Computed values

| Crystal | Symmetry | System | Method | Remark | Result |
|---|---|---|---|---|---|
| a-GaZnO (Ga:Zn = 5:1) | - | Ga atom (bonded to 4 O; 3.86 Å from the defect) at an O vacancy holding one H (charge +1; as H on metal; the missing O was bonded to 3 Ga; nearest metals Ga at 1.8 Å, Ga at 2.0 Å, Ga at 2.0 Å, Zn at 3.2 Å and Ga at 3.4 Å) | HSE06 on r2SCAN geometries | such values missed their lab check; a learned potential made the glass; includes a lasting rearrangement of the glass | quadrupole coupling C_Q of ⁷¹Ga -13.4 MHz |
| BaTiO3 perovskite | - | (001) epilayer, +2% equibiaxial strain, Amm2, pseudocubic axes chosen so that a ≤ b | r2SCAN+rVV10 | not checked against measurements | lattice constant a 4.086 Å; lattice constant b 4.086 Å; lattice constant c 3.923 Å; volume per formula unit 65.49 Å³; mean bond angle at the anions that join octahedra 170.9 degrees |
| Sc-doped wurtzite GaN with Sc on 25% of cation sites | - | no applied stress, one quasirandom Ga36Sc12N48 supercell, single-domain homogeneous reversal by way of the h-BN-type structure | PBEsol | - | spontaneous polarization (half the charge switched along c) 121.5 μC/cm² |
| CO2 adsorbed on Si-terminated hexagonal MoSi2(10-11) | - | - | rev-vdW-DF2 | - | shortest bond from adsorbate O to surface Si 1.77 Å; shortest bond from adsorbate C to surface Mo 2.16 Å; shortest bond from adsorbate C to surface Si 2.39 Å; longest O-C bond length within the adsorbate 1.32 Å |
| amorphous In-Ga-Zn oxide (In:Ga:Zn = 1:3:6) | - | O atom (bonded to 1 In and 3 Zn; 3.92 Å from the defect) at interstitial H (charge +1; as a hydroxyl; nearest metals Zn at 2.5 Å, Zn at 2.5 Å, In at 2.7 Å, Ga at 2.9 Å and Zn at 3.0 Å) | r²SCAN | not checked against measurements; a learned potential made the glass; the structure isn't a minimum in HSE06; without the cell's charged background, about 0.2 eV higher per unit of positive charge; with the core hole its sign may differ | initial-state O 1s binding-energy shift (relative to its element's mean in the defect-free film) -0.56 eV; initial-state O 1s binding-energy shift (relative to the same atom without the defect) 0.11 eV |
| one Al atom on a suspended 1H-MoS2 monolayer having a single upper-face S vacancy, with 6% biaxial tensile strain | - | adsorbed state for incidence from below | r2SCAN+rVV10 | this method missed its lab check | height above the sheet's mid-plane -3.14 Å |
| zirconium(III) nitride | No. 225 | Ti_i center | PBEsol on r2SCAN geometries | not checked against measurements | solution energy (against bulk Ti) 8.10 eV |
| CoSi2 | Fm-3m | W migration by the interstitial mechanism | r²SCAN | not checked against measurements | migration barrier (in all three dimensions) 3.15 eV; solution energy at the highest saddle (against bulk W) 3.97 eV |
| gaseous InH(OEt) | - | name: ethoxohydridoindium | ωB97X-D3(BJ) | - | Hirshfeld charge on the In atom 0.43 e; Hirshfeld charge on the lone H on the central In -0.12 e; Hirshfeld charge on the ethoxo ligand -0.31 e; Hirshfeld spin population on the In atom 0.68; Hirshfeld spin population on the lone H on the central In 0.18; Hirshfeld spin population on the ethoxo ligand 0.14 |
| a 5-atom Ir cluster on bare WC(0001), ending in W | - | lowest form found, unreacted with the surface | r2SCAN+rVV10 | this method missed its lab check; a larger cell may hold a lower, longer shape | binding energy per atom against isolated adatoms (positive if bound) 0.29 eV; energy to detach one atom as an isolated adatom 0.41 eV; energy per atom relative to the bulk metal -0.05 eV; binding energy per atom against free atoms (positive if bound) 7.63 eV; energy to split into adsorbed clusters of 3 and 2 atoms 0.78 eV |
| Σ25 (430)[001] symmetric tilt grain boundary in fcc Au | - | - | r²SCAN | may depend on the cell's size | shortest Au-Au distance 2.68 Å |
| *SiBr3 → *SiBr2 + *Br over Mo(110) | - | - | r2SCAN+rVV10//rev-vdW-DF2 | not checked against measurements | reaction energy (each species adsorbed separately) -2.22 eV |
| the Si adatom on Ir/Si-terminated MnP-type IrSi(010) | - | ideal cut | r2SCAN + transition-state theory with r2SCAN vibrations | this method missed its lab check on pure metals' adatoms; the perfect crystal would probably distort at 0 K; this ideal face wouldn't be stable in equilibrium; the crystal distorts easily, so it may depend on the cell | log10 of the defect's own diffusion coefficient in cm²/s at 300 °C (along [100]) -9.7 |
| a-InGaZnO (In:Ga:Zn = 3:2:1) | - | O atom (of a hydroxyl; neighbours Zn at 2.10 Å (which has 5 O), In at 2.30 Å (5 O), In at 2.47 Å (6 O), In at 2.58 Å (6 O); H at 0.975 Å; 0.97 Å from the defect) at interstitial H (charge -1; as a hydroxyl; nearest metals Zn at 2.3 Å, Ga at 2.5 Å, In at 2.7 Å, In at 2.7 Å and In at 2.7 Å) | LAK on r2SCAN geometries | such values missed their lab check; a learned potential made the glass; it may ionize in a larger cell; metals trap two of the electrons, and in HSE06 such forms are almost never as stable as charge +1; includes a lasting rearrangement of the glass | quadrupole coupling C_Q of ¹⁷O -6.37 MHz; field-gradient asymmetry η 0.22 |
| SiI3N(CH3)2 on the Si-terminated C49-TiSi2(021) surface (a < c < b) | - | - | optB88-vdW//rev-vdW-DF2 | the same calculation in rev-vdW-DF2 missed its lab check on binding energies; some starts fell apart, so it may be short-lived | harmonic free energy of adsorption at 10 Pa (200 °C) 0.50 eV; harmonic free energy of adsorption at 10 Pa (300 °C) 0.79 eV; harmonic free energy of adsorption at 10 Pa (400 °C) 1.09 eV |
| germanium | - | Hg_Ge center, N↑ − N↓ equivalent to 2 μB at q = 0 and 1 μB at q = -1 | r²SCAN | the spin is unsure; less sure for a partly filled level; depends on the cell's size; such values missed their lab check | relaxation energy (charge 0, from the geometry of charge -1) 0.02 eV; Huang Rhys factor (charge 0, from the geometry of charge -1) 1.6; effective phonon energy (charge 0, along the 0/-1 configuration coordinate) 14 meV; relaxation energy (charge -1, from the geometry of charge 0) 0.02 eV; Huang Rhys factor (charge -1, from the geometry of charge 0) 1.6; effective phonon energy (charge -1, along the 0/-1 configuration coordinate) 15 meV |
| amorphous WO3 with 4.1 OH per nm² (a model of tungsten's native oxide) | - | bis(ethylcyclopentadienyl)ruthenium adsorbed, 1.46 nm² cell | rev-vdW-DF2//r2SCAN+rVV10 | not checked against measurements; one patch of a glass that a learned potential made | molecular adsorption energy (negative if bound) -0.97 eV |
| antipolar orthorhombic (Pbca) HfO2 with Al on 6.25% of the cation sites and Ta on 6.25% of the cation sites | - | stress-free, one quasi-random Hf28Al2Ta2O64 cell | r²SCAN | not checked against measurements | shortest edge of the pseudocubic cell 4.973 Å; middle edge of the pseudocubic cell 5.040 Å; longest edge of the pseudocubic cell 5.199 Å |
| reaction H2O + Te(GeH3)(GeH2OH) → TeH(GeH3) + GeH2(OH)2 in aqueous solution | - | 1 mol dm⁻³ in pure water, undissociated forms, no explicit solvent | ωB97M-V/SMD//B3LYP-D4 | checked against only a few measurements | Gibbs energy of reaction at 25 °C 16.5 kJ/mol; electronic energy of reaction 40.4 kJ/mol |
| reaction in water in which HF and H3O⁺ jointly split the Hf–N bond of a Hf(OH)3-NHHf(OH)3 cluster mimicking an oxidized hafnium nitride surface | - | via initial addition of the incoming ligand to the metal, 1 M etchant as a preformed complex, 3 added explicit waters | ωB97M-V/SMD//B3LYP-D4 | this method missed its lab check; includes the metal's uptake of water; the metal may hold too few waters; forms with a further bridge, which can be much lower, were left out | Gibbs energy of the reactant complex relative to the separated reactants (25 °C) -194.1 kJ/mol; Gibbs energy of the first transition state relative to the separated reactants (Hf-F forms, 25 °C) -164.5 kJ/mol; Gibbs energy of the intermediate relative to the separated reactants (with the bond whole and a new group other than water on the metal, 25 °C) -247.4 kJ/mol; Gibbs energy of the product complex relative to the separated reactants (25 °C) -309.3 kJ/mol |
| disilicon dinitride oxide | No. 36 | K_i center | DD-RSH-CAM | this charge state isn't settled | distance from the K atom to its nearest neighbour, O (charge -1) 2.45 Å; distance from the K atom to its nearest neighbour, O (charge -2) 2.47 Å; distance from the K atom to its nearest neighbour, O (charge -3) 2.49 Å |
| Zn-Ge co-doped wurtzite GaN with 8.33% Zn and 8.33% Ge on the cation sites | - | relaxed lattice parameters and positions (zero stress), one Ga40Zn4Ge4N48 SQS, no configurational averaging | PBEsol | not checked against measurements | static permittivity perpendicular to c (at fixed strain) 10.49; static permittivity along c (at fixed strain) 11.71 |
| [CoF(H2O)5]²⁺ dissolved in water | - | geometry: octahedral, multiplicity: 1 | ωB97M-V/SMD//B3LYP-D4 with no outer waters | - | intrinsic atomic orbital charge on Co 1.55 e; intrinsic atomic orbital charge on the F ligand -0.66 e; mean intrinsic atomic orbital charge per water ligand 0.22 e; intrinsic atomic orbital charge on the most positive H 0.456 e |
| aluminium nitride | - | V_N center, charge +3, atom: Al with 3 N at 1.80 to 1.81 Å, 2.3 Å from the defect | r2SCAN ΔSCF | such values missed their lab check, which had only other elements | core-level Al 2p binding-energy shift (relative to the perfect crystal) 2.12 eV; initial-state part of the Al 2p shift (relative to the perfect crystal) 2.12 eV; final-state (screening) part of the Al 2p shift (relative to the perfect crystal) 0.00 eV |